r2SCAN+rVV10 predicts that BaPuO2(TeO3)2 (C2/m) has a V$_{zz}$ at the Ba nucleus of 14.5 ×10²¹ V/m², an EFG asymmetry (Ba) of 0.82, an abs(C$_Q$) for Ba of 83.0 MHz, a maximum barium nuclear quadrupole resonance (NQR) frequency of 45.9 MHz, a V$_{zz}$ at the Te nucleus of -49.0 ×10²¹ V/m² and an EFG asymmetry (Te) of 0.32. r2SCAN meta-GGA predicts that tetragonal MoRh$_3$V$_2$ (P4/mmm, No. 123) has a V$_{zz}$ at the V nucleus of 1.27 ×10²¹ V/m², an EFG asymmetry (V) of 0.00, an abs(C$_Q$) for V of 1.60 MHz and a maximum vanadium nuclear quadrupole resonance (NQR) frequency of 0.343 MHz. r2SCAN meta-GGA predicts that KYP2S6 (P-1) has a V$_{zz}$ at the K nucleus of 0.74 ×10²¹ V/m², an EFG asymmetry (K) of 0.55, an abs(C$_Q$) for K of 1.08 MHz, a maximum potassium nuclear quadrupole resonance (NQR) frequency of 0.568 MHz, a V$_{zz}$ at the Y nucleus of 5.52 ×10²¹ V/m² and an EFG asymmetry (Y) of 0.39. r2SCAN+U gives tetragonal CaMg$_{30}$NiO$_{32}$ (P4/mmm, No. 123) a V$_{zz}$ at the Ca nucleus of -0.03 ×10²¹ V/m², an EFG asymmetry (Ca) of 0.00, an abs(C$_Q$) for Ca of 0.029 MHz, a maximum calcium nuclear quadrupole resonance (NQR) frequency of 0.006 MHz, a V$_{zz}$ at the Ni nucleus of 0.96 ×10²¹ V/m² and an EFG asymmetry (Ni) of 0.00. r2SCAN meta-GGA predicts that tetragonal NiPt$_2$Zr (P4/mmm, No. 123) has a V$_{zz}$ at the Zr nucleus of -2.67 ×10²¹ V/m², an EFG asymmetry (Zr) of 0.00, an abs(C$_Q$) for Zr of 11.3 MHz, a maximum zirconium nuclear quadrupole resonance (NQR) frequency of 3.40 MHz, a V$_{zz}$ at the Ni nucleus of -2.33 ×10²¹ V/m² and an EFG asymmetry (Ni) of 0.00. r2SCAN meta-GGA predicts that monoclinic LiO$_6$PtSr$_2$ (P2$_1$/c, No. 14) has a V$_{zz}$ at the Li nucleus of 0.02 ×10²¹ V/m², a V$_{zz}$ at the Sr nucleus of -2.84 ×10²¹ V/m², an EFG asymmetry (Sr) of 0.78, an abs(C$_Q$) for Sr of 21.0 MHz and a maximum strontium nuclear quadrupole resonance (NQR) frequency of 3.32 MHz. r2SCAN meta-GGA predicts that orthorhombic Co$_2$MnSc$_2$ (Immm, No. 71) has a V$_{zz}$ at the Sc nucleus of -2.95 ×10²¹ V/m², an EFG asymmetry (Sc) of 0.04, an abs(C$_Q$) for Sc of 15.7 MHz, a maximum scandium nuclear quadrupole resonance (NQR) frequency of 3.36 MHz, a V$_{zz}$ at the Mn nucleus of 7.78 ×10²¹ V/m² and an EFG asymmetry (Mn) of 0.01. r2SCAN meta-GGA predicts that ScMgPd2 (P4/mmm) has a V$_{zz}$ at the Sc nucleus of 0.46 ×10²¹ V/m², an EFG asymmetry (Sc) of 0.00, an abs(C$_Q$) for Sc of 2.46 MHz, a maximum scandium nuclear quadrupole resonance (NQR) frequency of 0.528 MHz, a V$_{zz}$ at the Mg nucleus of 0.09 ×10²¹ V/m² and an EFG asymmetry (Mg) of 0.00. r2SCAN+rVV10 gives monoclinic AgLa$_4$Te$_3$ (P2/c, No. 13) a V$_{zz}$ at the Ag nucleus of 1.61 ×10²¹ V/m² and an EFG asymmetry (Ag) of 0.02. r2SCAN+U predicts that triclinic CuMn$_2$O$_{24}$P$_6$V$_3$ (P1, No. 1) has a V$_{zz}$ at the Cu nucleus of 25.8 ×10²¹ V/m², an EFG asymmetry (Cu) of 0.41, an abs(C$_Q$) for Cu of 137 MHz and a maximum copper nuclear quadrupole resonance (NQR) frequency of 70.5 MHz. r2SCAN meta-GGA gives monoclinic O$_4$PtS (C2/c, No. 15) a V$_{zz}$ at the S nucleus of 0.94 ×10²¹ V/m², an EFG asymmetry (S) of 0.04, an abs(C$_Q$) for S of 1.58 MHz and a maximum sulfur nuclear quadrupole resonance (NQR) frequency of 0.788 MHz. r2SCAN meta-GGA predicts that rhombohedral O$_6$RhSr$_3$Tl (R$\bar{3}$c, No. 167) has a V$_{zz}$ at the Rh nucleus of 4.89 ×10²¹ V/m², an EFG asymmetry (Rh) of 0.00, a V$_{zz}$ at the O nucleus of -7.55 ×10²¹ V/m², an EFG asymmetry (O) of 0.47, an abs(C$_Q$) for O of 4.68 MHz and a maximum oxygen nuclear quadrupole resonance (NQR) frequency of 1.35 MHz. r2SCAN meta-GGA predicts that epsilon-O$_5$PV (Cc, No. 9) has a V$_{zz}$ at the V nucleus of 1.84 ×10²¹ V/m², an EFG asymmetry (V) of 0.85, an abs(C$_Q$) for V of 2.31 MHz, a maximum vanadium nuclear quadrupole resonance (NQR) frequency of 0.457 MHz, a V$_{zz}$ at the P nucleus of -1.24 ×10²¹ V/m² and an EFG asymmetry (P) of 0.87. r2SCAN meta-GGA predicts that orthorhombic Au$_3$Zn$_2$ (Fdd2, No. 43) has a V$_{zz}$ at the Zn nucleus of -2.12 ×10²¹ V/m², an EFG asymmetry (Zn) of 0.83, an abs(C$_Q$) for Zn of 6.26 MHz and a maximum zinc nuclear quadrupole resonance (NQR) frequency of 1.70 MHz. r2SCAN+rVV10 predicts that K3SbSeS3 (R3c) has a V$_{zz}$ at the K nucleus of -2.19 ×10²¹ V/m², an EFG asymmetry (K) of 0.37, an abs(C$_Q$) for K of 3.19 MHz, a maximum potassium nuclear quadrupole resonance (NQR) frequency of 1.63 MHz, a V$_{zz}$ at the Sb nucleus of -0.63 ×10²¹ V/m² and an EFG asymmetry (Sb) of 0.00. r2SCAN+rVV10 gives trigonal B$_2$HfLi$_2$O$_6$ (P$\bar{3}$, No. 147) a V$_{zz}$ at the Li nucleus of 0.31 ×10²¹ V/m², an EFG asymmetry (Li) of 0.00, an abs(C$_Q$) for Li of 0.304 MHz, a maximum lithium nuclear quadrupole resonance (NQR) frequency of 0.152 MHz, a V$_{zz}$ at the Hf nucleus of -7.68 ×10²¹ V/m² and an EFG asymmetry (Hf) of 0.00. r2SCAN meta-GGA gives orthorhombic GaTi$_3$ (Pmmn, No. 59) a V$_{zz}$ at the Ga nucleus of 1.95 ×10²¹ V/m², an EFG asymmetry (Ga) of 0.36, an abs(C$_Q$) for Ga of 8.08 MHz and a maximum gallium nuclear quadrupole resonance (NQR) frequency of 4.13 MHz. r2SCAN meta-GGA predicts that γ-BeF$_4$Na$_2$ has a V$_{zz}$ at the Be nucleus of 0.075 ×10²¹ V/m², an EFG asymmetry (Be) of 0.82, an abs(C$_Q$) for Be of 0.096 MHz and a maximum beryllium nuclear quadrupole resonance (NQR) frequency of 0.053 MHz. r2SCAN meta-GGA gives Mg14ZrGa (Amm2) a V$_{zz}$ at the Zr nucleus of 2.10 ×10²¹ V/m², an EFG asymmetry (Zr) of 0.22, an abs(C$_Q$) for Zr of 8.93 MHz, a maximum zirconium nuclear quadrupole resonance (NQR) frequency of 2.65 MHz, a V$_{zz}$ at the Ga nucleus of -8.62 ×10²¹ V/m² and an EFG asymmetry (Ga) of 0.11. r2SCAN meta-GGA gives orthorhombic Al$_4$PtRuY$_2$ (Amm2, No. 38) a V$_{zz}$ at the Ru nucleus of 5.76 ×10²¹ V/m², an EFG asymmetry (Ru) of 0.77, an abs(C$_Q$) for Ru of 64.1 MHz and a maximum ruthenium nuclear quadrupole resonance (NQR) frequency of 17.6 MHz. r2SCAN+rVV10 gives monoclinic Cl$_6$Cs$_3$Ru (C2/m, No. 12) a V$_{zz}$ at the Ru nucleus of 18.4 ×10²¹ V/m², an EFG asymmetry (Ru) of 0.02, an abs(C$_Q$) for Ru of 205 MHz and a maximum ruthenium nuclear quadrupole resonance (NQR) frequency of 61.5 MHz. r2SCAN+rVV10 predicts that monoclinic C$_{12}$H$_2$AgCl$_2$N$_4$ (P2/c, No. 13) has a V$_{zz}$ at the Ag nucleus of 6.40 ×10²¹ V/m², an EFG asymmetry (Ag) of 0.80, a V$_{zz}$ at the H nucleus of 2.82 ×10²¹ V/m², an EFG asymmetry (H) of 0.10, an abs(C$_Q$) for H of 0.195 MHz and a maximum hydrogen nuclear quadrupole resonance (NQR) frequency of 0.151 MHz. r2SCAN meta-GGA predicts that tetragonal InLa$_2$Ni$_2$ (P4/mbm, No. 127) has a V$_{zz}$ at the La nucleus of -3.40 ×10²¹ V/m², an EFG asymmetry (La) of 0.75, an abs(C$_Q$) for La of 16.9 MHz, a maximum lanthanum nuclear quadrupole resonance (NQR) frequency of 3.41 MHz, a V$_{zz}$ at the Ni nucleus of 6.07 ×10²¹ V/m² and an EFG asymmetry (Ni) of 0.05. r2SCAN meta-GGA gives orthorhombic B$_3$Mo$_2$NiW (Cmcm, No. 63) a V$_{zz}$ at the Ni nucleus of -2.65 ×10²¹ V/m², an EFG asymmetry (Ni) of 0.89, an abs(C$_Q$) for Ni of 10.4 MHz and a maximum nickel nuclear quadrupole resonance (NQR) frequency of 5.84 MHz. r2SCAN meta-GGA gives cubic ReSTe (F$\bar{4}$3m, No. 216) a V$_{zz}$ at the S nucleus of -7.18 ×10²¹ V/m², an EFG asymmetry (S) of 0.00, an abs(C$_Q$) for S of 12.1 MHz and a maximum sulfur nuclear quadrupole resonance (NQR) frequency of 6.03 MHz. r2SCAN meta-GGA predicts that CrMnB2 (Amm2) has a V$_{zz}$ at the Cr nucleus of -2.11 ×10²¹ V/m², an EFG asymmetry (Cr) of 0.69, an abs(C$_Q$) for Cr of 7.66 MHz, a maximum chromium nuclear quadrupole resonance (NQR) frequency of 4.12 MHz, a V$_{zz}$ at the Mn nucleus of 1.26 ×10²¹ V/m² and an EFG asymmetry (Mn) of 0.96. r2SCAN meta-GGA predicts that orthorhombic Al$_2$MgSr (Cmcm, No. 63) has a V$_{zz}$ at the Sr nucleus of 2.13 ×10²¹ V/m², an EFG asymmetry (Sr) of 0.30, an abs(C$_Q$) for Sr of 15.7 MHz, a maximum strontium nuclear quadrupole resonance (NQR) frequency of 2.60 MHz, a V$_{zz}$ at the Mg nucleus of -0.06 ×10²¹ V/m² and an EFG asymmetry (Mg) of 0.79. r2SCAN meta-GGA predicts that tetragonal CrMoW$_6$ (P4/mmm, No. 123) has a V$_{zz}$ at the Mo nucleus of 0.39 ×10²¹ V/m², an EFG asymmetry (Mo) of 0.00, an abs(C$_Q$) for Mo of 0.207 MHz, a maximum molybdenum nuclear quadrupole resonance (NQR) frequency of 0.062 MHz, a V$_{zz}$ at the Cr nucleus of -0.20 ×10²¹ V/m² and an EFG asymmetry (Cr) of 0.00. r2SCAN+rVV10 predicts that rhombohedral NiTe (R$\bar{3}$m, No. 166) has a V$_{zz}$ at the Ni nucleus of 2.42 ×10²¹ V/m², an EFG asymmetry (Ni) of 0.00, an abs(C$_Q$) for Ni of 9.46 MHz, a maximum nickel nuclear quadrupole resonance (NQR) frequency of 4.73 MHz, a V$_{zz}$ at the Te nucleus of -11.2 ×10²¹ V/m² and an EFG asymmetry (Te) of 0.00. r2SCAN meta-GGA gives Ba4SrAl5Ge (P-6m2) a V$_{zz}$ at the Sr nucleus of -3.12 ×10²¹ V/m², an EFG asymmetry (Sr) of 0.00, an abs(C$_Q$) for Sr of 23.0 MHz, a maximum strontium nuclear quadrupole resonance (NQR) frequency of 3.83 MHz, a V$_{zz}$ at the Ge nucleus of -1.75 ×10²¹ V/m² and an EFG asymmetry (Ge) of 0.00. r2SCAN meta-GGA gives trigonal As$_2$CaLaNi$_2$ (P$\bar{3}$m1, No. 164) a V$_{zz}$ at the Ca nucleus of -0.84 ×10²¹ V/m², an EFG asymmetry (Ca) of 0.00, an abs(C$_Q$) for Ca of 0.831 MHz, a maximum calcium nuclear quadrupole resonance (NQR) frequency of 0.178 MHz, a V$_{zz}$ at the La nucleus of -4.79 ×10²¹ V/m² and an EFG asymmetry (La) of 0.00. r2SCAN meta-GGA predicts that AgZn6Ga (Amm2) has a V$_{zz}$ at the Ag nucleus of 1.05 ×10²¹ V/m², an EFG asymmetry (Ag) of 0.16, a V$_{zz}$ at the Ga nucleus of 0.76 ×10²¹ V/m², an EFG asymmetry (Ga) of 0.16, an abs(C$_Q$) for Ga of 3.16 MHz and a maximum gallium nuclear quadrupole resonance (NQR) frequency of 1.59 MHz.